Crystal & Case & Method & Remark & Core-level Ga 2p3/2 binding-energy shift (relative to the substrate's own line) [eV] & Initial-state part of the Ga 2p3/2 shift (relative to the substrate's own line) [eV] & Final-state (screening) part of the Ga 2p3/2 shift (relative to the substrate's own line) [eV] \\
\hline
bare β-Ga2O3(010) & surface Ga atom (bonded to 3 O, and to Cl of the adsorbate; level with the adsorbate-free surface's top heavy atom) beside intact adsorbed MoO2Cl2, coverage 0.73 per nm² & r²SCAN ΔSCF on r²SCAN+rVV10 geometries & its lab check passed, but had no case like this; the surface is metastable, as it has a lower form; at best metastable, as a reacted form is lower & 0.06 & 0.17 & -0.11 \\